At the r2SCAN meta-GGA level, Ta3Ru in P4/mmm, tetragonal shows a calculated density of 15.91 g cm⁻³, an energy relative to the most stable decomposition products of -28 meV per atom, a cohesive energy E_c of 7.85 eV/atom and an electronic DOS g(E_F) of 0.36 per eV per atom. At the r2SCAN meta-GGA level, Ta2Nb4SnC2P3 in P-6m2, hexagonal shows a calculated density of 8.86 g cm⁻³, an energy relative to the most stable decomposition products of 48 meV per atom, a cohesive energy E_c of 6.66 eV/atom and an electronic DOS g(E_F) of 0.28 per eV per atom. At the r2SCAN meta-GGA level, CuBeAlSi2S7 in P61 shows a calculated density of 2.46 g cm⁻³ and a cohesive energy E_c of 4.26 eV/atom. At the r2SCAN meta-GGA level, LaY2BiTa2O12 in C2/c, monoclinic shows a calculated density of 7.59 g cm⁻³, an energy relative to the most stable decomposition products of 33 meV per atom and a cohesive energy E_c of 6.65 eV/atom. At the r2SCAN meta-GGA level, ErPt2 in Fd-3m shows a calculated density of 16.87 g cm⁻³, an energy relative to the most stable decomposition products of 56 meV per atom and an electronic DOS g(E_F) of 0.53 per eV per atom. At the r²SCAN+rVV10 level, CaY6Te8 in Fm-3m, cubic shows a calculated density of 5.74 g cm⁻³, an energy relative to the most stable decomposition products of 24 meV per atom, a cohesive energy E_c of 4.88 eV/atom and an electronic DOS g(E_F) of 0.32 per eV per atom. According to r2SCAN meta-GGA, Er2RuIr in P4/mmm, tetragonal has a calculated density of 13.79 g cm⁻³, an energy relative to the most stable decomposition products of 23 meV per atom and an electronic DOS g(E_F) of 0.42 per eV per atom. According to DFT (PBEsol), Cr5B6 in Cmmm, orthorhombic has a calculated density of 6.20 g cm⁻³, an energy relative to the most stable decomposition products of 16 meV per atom and an electronic DOS g(E_F) of 0.63 per eV per atom.